First-principles data

At the r²SCAN+U level, MgCrTiP<sub>3</sub>O<sub>12</sub> (space group R3c, No. 161) shows an electron effective mass m* of 37.00 m_0.
According to r2SCAN, La<sub>2</sub>CF<sub>2</sub> (space group P-3m1, No. 164) has an electron effective mass m* of 0.74 m_0.
According to r²SCAN+rVV10, PdCs<sub>2</sub>BrCl<sub>3</sub> (space group Amm2, No. 38) has an electron effective mass m* of 1.40 m_0.
At the r2SCAN level, RaMg<sub>2</sub>As<sub>2</sub>O<sub>8</sub> (space group R-3, No. 148) shows an electron effective mass m* of 0.43 m_0.